First-principles data

compound; space group; theory; remark; net spin moment [μ_B/atom]
La2GeTe4; I-42d; r²SCAN+rVV10; -; 0.0
rock-salt erbium arsenide; -; r2SCAN; 4f moments left out; 0.0
Rb2AgRhCl6; P-3m1; r²SCAN+rVV10; -; 0.0
orthorhombic CsGdS4Si; P212121; r2SCAN; the magnetic order is undecided; 0.0
BaMnTeO6; P-31c; r2SCAN; -; 0.0
Sr3ZnO4; R-3c; r2SCAN; -; 0.0
tetragonal HgPd6Te2; I-4m2; r²SCAN+rVV10; -; 0.0
monoclinic MoTaTi; C2/m; r2SCAN; -; 0.0
rhombohedral LiS2Sb; R-3; HSE06+D3; -; 0.0
rhombohedral PbSeSnTe; R3m; vdW-DF3-opt2; -; 0.0
tetragonal Ag2AlBSe4; I-4; r²SCAN+rVV10; -; 0.0
tetragonal Mn2NbNi9; P4/mmm; r2SCAN; the magnetic order is undecided; 0.9